{"compound": "CsCOF3", "space_group": "P21/c, no. 14", "method": "r2SCAN meta-GGA", "net magnetic moment μ [μ_B/atom]": 0.00}
{"compound": "scandium indium telluride (ScInTe3)", "space_group": "Cmc21, no. 36", "method": "r2SCAN+rVV10", "bulk elastic modulus [GPa]": 27}
{"compound": "strontium palladium oxide (Sr2PdO3)", "space_group": "Immm, no. 71", "method": "DD-r2SCANH with spin-orbit coupling", "theoretical Eg [eV]": 2.52}
{"compound": "A15 Mo3Ge", "space_group": "Pm-3n", "system": "(310) surface", "method": "r2SCAN meta-GGA", "surface energy σ [J m⁻²]": 2.66}
{"compound": "Heusler Ni2VGa", "method": "r2SCAN meta-GGA", "theoretical Eg [eV]": 0.00}
{"compound": "Mn6Co5Ga", "space_group": "Pmmm", "system": "double counting: fixed, bands: r2scan, kelvin: 600", "method": "r2SCAN+DMFT at 600 K with a fixed double counting", "magnetic-ion character at the poorer band edge in DMFT, set to 0 if gapless or if a wide band determines the gap [%]": 0.00, "DMFT average long-lived local moment per Mn atom [Bohr magnetons]": 2.83}
{"compound": "intermetallic Mn2Rh", "space_group": "Cmcm, no. 63", "method": "r2SCAN meta-GGA", "remark": "not an altermagnet", "current spin polarization along the optimal direction [%]": 0.00, "max. AM spin splitting [eV]": 0.00, "average altermagnetic (AM) splitting of opposite-spin bands [eV]": 0.000}
{"compound": "terbium rhodium germanide (TbRh2Ge2)", "space_group": "I4/mmm, no. 139", "system": "(001)-oriented surface", "method": "r2SCAN meta-GGA", "surface energy σ [J m⁻²]": 1.28}
{"compound": "intermetallic Cs2SnBi2", "space_group": "Ibam, no. 72", "method": "r2SCAN+rVV10", "ρ_calc [g/cm³]": 5.47, "formation energy ΔEcp relative to the most competing phases [meV atom⁻¹]": 12, "atomisation energy per atom [eV atom⁻¹]": 2.46}
{"compound": "barium indium oxide (Ba3In2O6)", "space_group": "I4/mmm, no. 139", "method": "HSE06 hybrid DFT", "HSE06 bulk modulus [GPa]": 99.8, "shear modulus (HSE06) [GPa]": 40, "HSE06 Young's modulus [GPa]": 107}
{"compound": "L21 ScAu2Al", "method": "a learned potential, quasi-harmonic to first order, on a structure that the potential relaxed and DFT didn't", "mean linear thermal expansivity at 300 K calculated with a machine-learned force field (MLFF) [×10⁻⁶ K⁻¹]": 15.8, "average linear CTE (300–1000 K, MLIP) [×10⁻⁶ K⁻¹]": 16.3, "Grüneisen γ (300 K, ML potential)": 2.76, "thermal pressure coefficient at 300 K from a machine-learning potential [MPa/K]": 6.31, "αa(300 K) from a machine-learned interatomic potential [×10⁻⁶ K⁻¹]": 15.8, "linear thermal expansion coefficient along the b axis at 300 K from a machine-learned potential [×10⁻⁶ K⁻¹]": 15.8}
{"compound": "CaAs2P (100)", "space_group": "P-1, no. 2", "method": "r2SCAN+rVV10", "ionization potential (IP) [eV]": 3.70}
{"compound": "wurtzite LiCl", "method": "derived from the RPA on a second structure type (on r2SCAN's orbitals)", "absolute RPA energy difference from the rock-salt structure [meV atom⁻¹]": 3}
{"compound": "CuGa3As2Te2", "space_group": "P-4m2, no. 115", "method": "r2SCAN+rVV10", "atomic volume [Å^3/atom]": 24.6}
{"compound": "CuAlTeSe", "space_group": "Cc, no. 9", "method": "r2SCAN+rVV10", "G-modulus [GPa]": 29, "Young's modulus of elasticity [GPa]": 76.1}
{"compound": "half-Heusler LiZnP", "system": "gap: HSE06, wavelength: 589, thickness: 500", "method": "r2SCAN with independent particles and HSE06's gap, at 589 nm", "index of refraction at λ = 589 nm (if hν is below the direct bandgap)": 3.18, "birefringence Δn at 589 nm for a photon energy below the direct gap": 0.000}
{"compound": "TeBrCl (10-1)", "space_group": "P21/c, no. 14", "method": "r2SCAN+rVV10", "surface energy σ [J m⁻²]": 0.18}
{"compound": "HgCd2Te2Se (100)", "space_group": "Cmc21, no. 36", "method": "r2SCAN+rVV10", "surface energy σ [J m⁻²]": 0.31}
{"compound": "Cu3AsS4", "space_group": "I-42m, no. 121", "method": "HSE06 with spin-orbit coupling", "minimum direct gap minus fundamental gap from HSE06 with spin-orbit coupling [eV]": 0.14, "HSE06 band gap reduction due to spin-orbit coupling [eV]": 0.01}
{"compound": "intermetallic HfTi3", "space_group": "P63/mmc, no. 194", "method": "derived from ABINIT (r2SCAN) and from the RPA on formation and cohesion (on r2SCAN's orbitals)", "discrepancy in energy of formation between the random-phase approximation and the exchange-correlation functional [eV atom⁻¹]": 0.02}
{"compound": "Fe5B3", "space_group": "I4/mcm", "method": "r2SCAN with spin-orbit coupling in second variation", "orbital contribution μL to the moment of the most magnetic atom in r²SCAN [Bohr magnetons]": 0.039}
{"compound": "SrAl4O7", "space_group": "C2/c", "system": "(001) surface", "method": "r2SCAN meta-GGA", "surface energy σ [J m⁻²]": 1.47}
{"compound": "titanium gallium carbide (Ti3GaC)", "space_group": "Cmcm, no. 63", "method": "r2SCAN meta-GGA", "net magnetic moment μ [μ_B/atom]": 0.00}
{"compound": "DyZnGa", "space_group": "P63/mmc", "system": "(10-13) surface", "method": "r2SCAN meta-GGA", "surface energy σ [J m⁻²]": 1.31}